DFT results

| formula | symmetry | case | theory | result | expt. |
|---|---|---|---|---|---|
| LuAlSi2O7 | C2 | - | r²SCAN+rVV10 | enthalpy of formation -3.3 eV/atom | - |
| RbKP2F8 | C2 | - | PBEsol | Debye temperature from elastic constants 168.9 K | - |
| AlTe (aluminum monotelluride) | R-3m | - | rev-vdW-DF2 | lowest optical phonon frequency at Γ (imaginary shown as negative) 48.76 cm⁻¹; c-axis κ_lat at 300 K 1.544 W/mK | - |
| NiAl3 (nickel trialuminide) | C2/m | +2% [100] uniaxial strain | PBEsol | computed E_gap 0.0 eV | unstrained NiAl3 (Pnma): band gap 0 eV (metallic, no gap) |
| MgBeZn2Se4 | P3m1 | - | PBEsol+U | volume 22 Å3/atom | - |
| VGa | Cmcm | - | HSE06 | D(E) averaged from about 0.2 eV below to about 0.2 eV above E_F 0.234 states/eV per atom; ⟨v_F⟩ 4.405 10⁵ m/s | - |
| MgNi2Si2 | I4/mmm | - | r2SCAN | volume 14 Å3/atom | - |
| BiSbSTeSe | Cm | - | SevenNet-0+D3(BJ) (machine-learned potential) | volume 28 Å3/atom | - |
| Ca3PIBr2 | P4/mmm | with the lattice vectors of Ca3AsIBr2 | B1WC | computed E_gap 2.3 eV | - |
| AgCuAl2S4 | I-42m | - | PBEsol | electron effective mass 0.21 m₀ | - |
| GaAl3N3P | Cm | (010) in-plane biaxial strain of -1.5% | PBEsol | volume 13 Å3/atom | - |
| PdIn | Pm-3m | (111) in-plane biaxial strain of +2% | LDA | volume 17 Å3/atom | - |